zinc-blende SiGe (space group F-43m), Ir on Si's site, an ordered alloy, charge 0, spin 1/2, about C3v symmetry, nucleus: Ge with 4 Si at 2.40 Å, 5.99 Å from the atom with the most spin, mean of 3 alike / r2SCAN on HSE06 geometries (remark: the isotropic part lacks core polarization) / isotropic hyperfine coupling A_iso of the ⁷³Ge nucleus -9.90 MHz / ⁷³Ge dipolar hyperfine constant T (A∥ = a_iso + 2T) -1.39 MHz
diamond-cubic Ge (space group Fd-3m), Cu on Ge's site, at the measured lattice, charge -2, spin 1/2, about Cs symmetry, nucleus: Ge with 4 Ge at 2.45 to 2.46 Å, 2.46 Å from the atom with the most spin, mean of 2 alike / DD-PBE0 on HSE06 geometries (remark: probably depends on the cell's size; sensitive to the k-mesh; the isotropic part lacks core polarization) / isotropic hyperfine coupling A_iso of the ⁷³Ge nucleus -5.86 MHz / ⁷³Ge dipolar hyperfine constant T (A∥ = a_iso + 2T) -1.44 MHz